Computed values

Calculations on an In atom (bonded to 6 O at 2.13 to 2.37 Å) in amorphous indium gallium oxide with an atomic In:Ga ratio of 2:1 (quenched sample no. 5, free of defects) with DFT-r2SCAN (remark: such values missed their lab check, which had only other elements; a learned potential made the glass) yield a ¹¹⁵In quadrupolar coupling constant C_Q of 221 MHz and an EFG asymmetry parameter η of 0.21. With HSE06 on r2SCAN geometries, we obtain for an In atom (bonded to 6 O at 2.10 to 2.24 Å) in amorphous In-Ga oxide (In:Ga = 1:1) (defect-free, quenched sample 6) (remark: such values missed their lab check, which had only other elements; a learned potential made the glass) a ¹¹⁵In quadrupolar coupling constant C_Q of 98 MHz. With HSE06 on r2SCAN geometries, we obtain for an In atom (bonded to 5 O; 3.90 Å from the defect) at an O vacancy holding one H (charge +1; as H on metal; the missing O was bonded to 1 In and 3 Zn; nearest metals In at 1.8 Å, Zn at 2.1 Å, Zn at 2.3 Å, Zn at 3.1 Å and Zn at 3.3 Å) in amorphous indium zinc oxide with an atomic In:Zn ratio of 1:1 (remark: such values missed their lab check, which had only other elements; a learned potential made the glass; includes a lasting rearrangement of the glass; the sign means little, as η is near 1) a ¹¹⁵In quadrupolar coupling constant C_Q of -310 MHz. Calculations on an In atom (bonded to 4 O; to 5 O without the defect; 2.97 Å from the defect) at interstitial H (charge +1; as a hydroxyl; nearest metals Ga at 2.4 Å, Ga at 2.5 Å, Ga at 2.9 Å, In at 3.0 Å and Ga at 3.1 Å) in amorphous indium gallium oxide with an atomic In:Ga ratio of 1:5 with HSE06 on r2SCAN geometries (remark: such values missed their lab check, which had only other elements; a learned potential made the glass; includes a lasting rearrangement of the glass) yield a ¹¹⁵In quadrupolar coupling constant C_Q of 368 MHz.